PdMn₂Ru (P4/mmm, #123); GGA-PBEsol; DOS near EF (about ±0.4 eV) 0.624 states/eV per atom; maximum site-projected spin moment 3.321 μB
TaW₃Se₅Te₃ (Pm, #6); r2SCAN meta-GGA (remark: doubtful); DOS near EF (about ±0.4 eV) 0.285 states/eV per atom
Al₃Ta₃C₅ (P6₃/mmc, #194), at 20 gigapascals; GGA-PBEsol; DOS near EF (about ±0.4 eV) 0.231 states/eV per atom
HfNbAlC (P-3m1), P-3m1 order with 17% unlike pairs; GGA-PBE; DOS near EF (about ±0.4 eV) 0.356 states/eV per atom
CGeSi₁₀ (Cm, #8); GGA-PBE; DOS near EF (about ±0.4 eV) 0.080 states/eV per atom
BiCoMn (Pnma, #62); GGA-PBEsol; DOS near EF (about ±0.4 eV) 0.747 states/eV per atom; spin polarization P close to the Fermi level -11.86 %; maximum site-projected spin moment 3.361 μB
Ni₅Pd (R32, #155), FM state; GGA-PBE (remark: doubtful: the average over energy may be far from the value at the Fermi level itself, and can even change the other way); DOS near EF (about ±0.4 eV) 1.689 states/eV per atom
MoW₂VS₈ (P3m1, #156), at 1 gigapascals; SCAN; DOS near EF (about ±0.4 eV) 0.102 states/eV per atom; spin polarization P close to the Fermi level -41.11 %; maximum site-projected spin moment 0.952 μB
Si₇C₉ (Pmm2, #25), at 1.5 gigapascals; r2SCAN+rVV10; DOS near EF (about ±0.4 eV) 0.049 states/eV per atom
PdPtTeSe₃ (Pc, #7), (001) plane strained biaxially by +3%; DFT-LDA; DOS near EF (about ±0.4 eV) 0.252 states/eV per atom
spinel trinickel tetrasulfide, (001) plane strained biaxially by -2.4%; r2SCAN meta-GGA; DOS near EF (about ±0.4 eV) 0.508 states/eV per atom
VNb₃Ta₂N₆ (P3m1, #156), ordered, space group P3m1, 0% unlike pairs; BLYP; DOS near EF (about ±0.4 eV) 0.148 states/eV per atom